compound, symmetry, system, functional, remark, result
Zn2Ni3Cr, "P4/mmm, No. 123", -, mBEEF, -, computed energy band gap 0.00 eV
AuTa5, "P2/m, No. 10", -, GGA-PBEsol, -, mean density of states in a window of roughly ±0.4 eV centred on EF 0.912 states/eV per atom
ordered NaMgSb0.5P0.5, "P4/nmm, No. 129", 2 + 2 superlattice, LAK, -, formation enthalpy -0.62 eV per atom
L12 Co3Ta, -, -0.75% biaxial strain in the (001) plane, SCAN, -, mean density of states in a window of roughly ±0.2 eV centred on EF 0.628 states/eV per atom; ⟨vF⟩ 3.168 10⁵ m/s; strain energy 1.922 meV atom⁻¹; mean in-plane stress (negative in compression) -3.587 GPa
VLiNaKS4, "I-4, No. 82", -, r²SCAN, -, average electron effective mass 1.52 m0
ordered Cd0.6Hg0.4S0.2Te0.8, "R3m, No. 160", -, GGA-PBEsol, doubtful, "average lattice thermal conductivity at 300 K 1.390 W/m·K; lattice thermal conductivity perpendicular to the c axis at 300 K 1.585 W/m·K; κL,c(300 K) 1.002 W/m·K; average lattice thermal conductivity of the isotopically pure crystal at 300 K 1.397 W/m·K"
AgBaSO, "Pmmm, No. 47", -, LDA (VWN), -, mean density of states in a window of roughly ±0.4 eV centred on EF 0.487 states/eV per atom
ordered In0.5Ga0.5As0.75Sb0.25, "Cmm2, No. 35", -, GGA-PBEsol, -, highest zone-center phonon frequency of the computed cell 231.2 cm⁻¹